| Compound | Space group | Functional | Formation energy from the elements [eV/atom] | experiment |
|---|---|---|---|---|
| cubic Tb$_4$As$_3$ | I$\bar{4}$3d | r2SCAN+rVV10 | -1.50 | - |
| rhombohedral InZnCu$_5$Ti$_3$ | R3m | r²SCAN | -0.14 | - |
| Ta2W2O11 | C2/m | r2SCAN+U | -2.65 | - |
| tetragonal Nb$_2$Fe$_2$Pb$_3$BaO$_{12}$ | P4$_2$nm | r2SCAN+U | -2.25 | - |
| cubic Pd$_7$PmH$_2$ | Fm$\bar{3}$m | r²SCAN | -0.39 | - |
| rhombohedral Tl$_2$O | R$\bar{3}$m | r²SCAN | -0.66 | Tl2O (anti-CdCl2 type, R-3m): formation enthalpy -179 kJ/mol |
| monoclinic AlBO$_3$ | C2/m | r²SCAN | -2.88 | - |
| tetragonal Ga$_8$Cu$_2$La | I4/mmm | r²SCAN | -0.32 | - |
| Zn3FeB6O13 | Cm | r2SCAN+U | -2.37 | - |
| monoclinic Zr$_4$Hf$_2$CsAs$_3$Te$_6$ | C2/m | GGA-PBEsol | -1.07 | - |
| trigonal MnSrSbO$_6$ | P312 | r²SCAN | -2.00 | - |
| orthorhombic Ta$_2$CuO$_6$ | Pbcn | r2SCAN+U | -2.65 | - |
| tetragonal Cu$_5$Rb$_3$Se$_5$ | P4/nmm | r2SCAN+rVV10 | -0.65 | - |
| tetragonal VRhO$_4$ | P4$_3$ | r²SCAN | -1.85 | - |
| tetragonal ZrOS | - | r²SCAN | -2.78 | - |
| cubic Au$_2$K | Fd$\bar{3}$m | GGA-PBEsol | -0.25 | - |